dangling bond on a silicon atom with two Si and one O nearest neighbors, in the vicinity of the Al2O3/Si(001) interface, at a depth of 0.6 Å in Si, measured from interface 2 between its lower (001) face and Al2O3 by hybrid DFT (HSE06) (remark: one site in one model; shallow levels aren't counted) => stable charge state q for E_F = E_V (Si) 1 e, equilibrium charge state at E_F = E_C in Si -1 e
nitrogen vacancy near the Si3N4/Si(001) interface, distance to interface 1 = 3.7 Å, in a-Si3N4, Si coordination number 3 by HISS (remark: one site in one model; shallow levels aren't counted) => stable charge state q for E_F = E_V (Si) 1 e, equilibrium charge state at E_F = E_C in Si -1 e
nitrogen vacancy near the Si4O5N2/Si(001) interface, distance to interface 1 = 1.7 Å, in a-Si4O5N2, Si coordination number 3 by TASK (remark: one site in one model; shallow levels aren't counted) => stable charge state q for E_F = E_V (Si) 1 e, equilibrium charge state at E_F = E_C in Si -1 e
O vacancy near an interface of the Hf0.5Zr0.5O2/SiO2/Si(001) stack, 2.8 Å into the amorphous Hf0.5Zr0.5O2 from interface 3, the second interface of SiO2 with Hf0.5Zr0.5O2, at a site bonded to 1 Hf + 3 Zr by HISS (remark: one site in one model; shallow levels aren't counted; the defect moves or rebonds away from this site; a lower structure may be missing) => stable charge state q for E_F = E_V (Si) 2 e, equilibrium charge state at E_F = E_C in Si 0.00 e
regular Si-Si bond plus added chlorine in the near-interface region of SiO2-covered Si(001) (model 2), distance from interface 1 into the Si: 1.9 Å by hybrid DFT (HSE06) (remark: one site in one model; shallow levels aren't counted; the passivant doesn't stay bonded at the defect; the defect moves or rebonds away from this site; includes a wider rearrangement of the stack) => stable charge state q for E_F = E_V (Si) 1 e, equilibrium charge state at E_F = E_C in Si -1 e
a Si dangling bond (backed by three Si) near the interface of ZrO2/SiO2 on Si(001), 0.7 Å into the Si from interface 4, the lower (001) face of Si against SiO2 by hybrid DFT (HSE06) (remark: one site in one model; shallow levels aren't counted) => stable charge state q for E_F = E_V (Si) 0.00 e, equilibrium charge state at E_F = E_C in Si -1 e
HfO2/SiO2 on a Si(110) substrate, Si dangling bond (backed by three Si, a centre of the Pb family) near the interface, 0.8 Å deep in Si, interface 1, top SiO2/Si(110) interface by hybrid DFT (HSE06) (remark: one site in one model; shallow levels aren't counted) => stable charge state q for E_F = E_V (Si) 1 e, equilibrium charge state at E_F = E_C in Si -1 e
a Si vacancy near the interface of HfO2 on Si(001), 8.5 Å into the Si from interface 1, the upper (001) face of Si against HfO2, at a site bonded to 4 Si by DFT (r2SCAN) (remark: one site in one model; shallow levels aren't counted; the defect moves or rebonds away from this site) => stable charge state q for E_F = E_V (Si) 1 e, equilibrium charge state at E_F = E_C in Si -1 e